Computed values

Within DFT (PBEsol), a neutral O-site vacancy (V_O) (next to 2 Ta) in TaAsO5 (No. 129) (28-atom simulation cell, with respect to the elemental phases) (remark: doubtful: it includes the strain energy of another functional's geometry) is found to have an E_form of 6.56 eV.
A neutral Au-on-Bi antisite in Au2Bi (Fd-3m) (24-atom cell, Bi-rich) was studied in PET-OMat-S (machine-learned potential), where its E_form equals 0.80 eV.
Within PET-OMat-S+D3(BJ) (machine-learned potential), a neutral Ca-site vacancy (V_Ca) in cubic calcium fluoride (supercell of 24 atoms, under calcium-rich conditions) is found to have an E_form of 13.91 eV.
Neutral Ta on the Mo site (Ta_Mo) (next to 6 Te) in TaMo3S6Te2 (No. 187) (36-atom simulation cell, with respect to the elemental phases) was studied in PBE+D3(BJ), where its E_form equals 0.06 eV.